Calculated properties

According to hybrid DFT (HSE06), Ba3 Ca1 O9 Ti1 W1 (P63mc) has a V/N of 15 Å^3/atom.
According to r2SCAN+rVV10, with independent particles, ScGeTe4 (Cmc21) has an extinction coefficient k of the film at 248 nm of 2.50 and a n (film, λ = 248 nm) of 1.97.
According to Boltzmann equation in r2SCAN+U, Bi2NiTcO6 (C2/c) (remark: without scattering by spins) has a ratio of maximum to minimum directional lattice thermal conductivity at room temperature from the Boltzmann transport equation with r2SCAN+U of 1.21, a lowest directional κL at room temperature (r2SCAN+U, phonon BTE) of 2.00 W/(m K) and a mean phonon thermal conductivity κph at room temperature calculated using r2SCAN with a Hubbard U correction of 2.25 W/(m K).
At the DFT (r2SCAN) level, Be13 Zr1 (Fm-3c) shows a magnetization M of 0.0 Bohr magnetons per atom.
At the DFT (r2SCAN) level, F1 N1 Zr1 (P21/c) shows a r2SCAN high-frequency relative permittivity of 5.58.
According to r2SCAN, under hydrostatic pressure, N6 W1 Zr3 (Cmc21) has a bulk modulus B under hydrostatic conditions of 185 GPa.
At the r2SCAN+rVV10 level, a (010)-oriented surface of Cd1 Rb1 Sc1 Te3 (Cmcm) shows a valence band maximum below the vacuum level of 3.0 eV.
At the DFT (r2SCAN) level, Au1 Rh2 Zr1 (Fm-3m) shows a spin polarization of the current (negative for minority spin) of 0.00 %, a minimum plasma frequency over all directions of 4.20 eV, a largest principal plasma frequency of 4.20 eV, a product of bulk resistivity and electron mean free path of 10.1 10⁻¹⁶ Ω m², a ρλ along the best axis of 10.1 10⁻¹⁶ Ω m² and a ρλ along the worst axis of 10.1 10⁻¹⁶ Ω m².